[DFT-r2SCAN] InGa5ScSb7 (space group R3m): density = 5.254 g/cm³, mean distance to the nearest neighbour = 2.690 Å, lattice constant a = 4.408 Å, lattice constant c = 76.66 Å, mean distance from the Sc site to its 4 nearest neighbours = 2.828 Å
[DFT-r2SCAN] Ti4AuZnC2 (space group P-6m2): density = 7.210 g/cm³, mean distance to the nearest neighbour = 2.296 Å, lattice constant a = 3.053 Å, lattice constant c = 13.64 Å, mean distance from the Zn site to its 12 nearest neighbours = 2.954 Å
[DFT-PBEsol] CuIn2 (space group R-3m): density = 7.890 g/cm³, mean distance to the nearest neighbour = 2.706 Å, lattice constant a = 3.340 Å, lattice constant c = 19.16 Å, mean distance from the Cu site to its 12 nearest neighbours = 3.023 Å
[DFT-r2SCAN] intermetallic NbWRuCu (space group Pmm2, #25): density = 12.45 g/cm³, mean distance to the nearest neighbour = 2.690 Å, lattice constant a = 2.838 Å, lattice constant b = 4.409 Å, lattice constant c = 4.704 Å, mean distance from the Ru site to its 12 nearest neighbours = 2.748 Å
[DFT-r2SCAN] Sc3GaN4 (space group Cmmm): density = 4.913 g/cm³, mean distance to the nearest neighbour = 2.198 Å, lattice constant a = 6.233 Å, lattice constant b = 8.995 Å, lattice constant c = 3.142 Å, mean distance from the Ga site to its 6 nearest neighbours = 2.207 Å
[DFT-r2SCAN] intermetallic SrCaPt2Ga (space group C2, #5): density = 8.696 g/cm³, mean distance to the nearest neighbour = 2.784 Å, mean distance from Ca to its 15 nearest neighbours = 3.406 Å, mean distance from Sr to its 15 nearest neighbours = 3.405 Å
[DFT-r2SCAN] NbTiMo4 (space group P3m1): density = 9.104 g/cm³, mean distance to the nearest neighbour = 2.712 Å, lattice constant a = 4.502 Å, lattice constant c = 5.450 Å, mean distance from the Ti site to its 8 nearest neighbours = 2.752 Å
[DFT-r2SCAN] intermetallic Ti2Pd3Ag (space group P4mm, #99): density = 9.269 g/cm³, mean distance to the nearest neighbour = 2.684 Å, lattice constant a = 3.297 Å, lattice constant c = 8.616 Å, mean distance from the Ti site to its 10 nearest neighbours = 2.754 Å
[DFT-r2SCAN] Ni2AgSn2 (space group P3m1): density = 9.081 g/cm³, mean distance to the nearest neighbour = 2.590 Å, lattice constant a = 4.271 Å, lattice constant c = 5.357 Å, mean distance from the Ni site to its 11 nearest neighbours = 2.716 Å
[DFT-PBEsol] Sc6In2CN (space group Fm-3m): density = 4.927 g/cm³, mean distance to the nearest neighbour = 2.409 Å, lattice constant a = 8.914 Å, mean distance from N to its 6 nearest neighbours = 2.221 Å, mean distance from C to its 6 nearest neighbours = 2.236 Å
[DFT-r2SCAN] intermetallic YPt2Al (space group P63/mmc, #194): density = 11.28 g/cm³, mean distance to the nearest neighbour = 2.686 Å, lattice constant a = 4.312 Å, lattice constant c = 9.254 Å, mean distance from the Pt site to its 11 nearest neighbours = 2.867 Å
[DFT-r2SCAN] Ca2Ba2O2SeTe (space group P3m1, #156): density = 4.208 g/cm³, mean distance to the nearest neighbour = 2.468 Å, lattice constant a = 4.462 Å, lattice constant c = 13.58 Å, mean distance from the Ca site to its first shell of neighbours = 2.122 Å
[DFT-r2SCAN] Zr6C3N2 (space group C2/m, #12): density = 6.652 g/cm³, mean distance to the nearest neighbour = 2.247 Å, lattice constant a = 5.736 Å, lattice constant b = 9.911 Å, lattice constant c = 5.701 Å, β of the conventional cell = 109.6 °
[DFT-HSE06] SrK2SiO4 (space group I-42m, #121): density = 3.147 g/cm³, mean distance to the nearest neighbour = 1.996 Å, lattice constant a = 6.598 Å, lattice constant c = 6.253 Å, mean distance from the K site to its 4 nearest neighbours = 2.607 Å
[DFT-PBEsol] beryllium selenide (BeSe2) (space group C2/m, #12): density = 4.998 g/cm³, mean distance to the nearest neighbour = 2.395 Å, lattice constant a = 6.195 Å, lattice constant b = 3.739 Å, lattice constant c = 5.214 Å, β of the conventional cell = 113.3 °
[DFT-PBEsol] NiAg2Si (space group I-4m2): density = 8.920 g/cm³, mean distance to the nearest neighbour = 2.690 Å, lattice constant a = 3.897 Å, lattice constant c = 7.415 Å, mean distance from the Ag site to its 12 nearest neighbours = 2.712 Å